DFT results

Task: estimate the LDA+U result for the (010) surface of Mg5VO6 (C2/m) (9.0 Å film) (remark: doubtful: it includes the strain energy of another functional's geometry).
Answer: specific surface energy 2.71 J/m^2